With HSE06 on r²SCAN geometries, we obtain for an O atom (bonded to 2 In and 1 Ga at 1.82 to 2.17 Å) in amorphous In-Ga-Zn oxide (In:Ga:Zn = 2:3:1) (defect-free, quenched sample 3) (remark: such values missed their lab check; a learned potential made the glass) a C_Q(¹⁷O) of 4.75 MHz.